PBEsol run on low-cristobalite SiO2(101) (single-silanol coverage: 4.9 nm⁻²), band of the O-H stretch of OH bonded to Si (one mode per cell) at the reacting site before the step Ga-O-H* + HfCl4 → Ga-O-HfCl3* + HCl (earlier: GaMe3 binds at O-H and loses Me as CH4, then H2O replaces the grafted group's Me with OH, releasing CH4 (twice)), A_cell = 1.6 nm² (remark: another conformer than in r2SCAN+rVV10) finished: mean length of the stretching bonds = 0.978 Å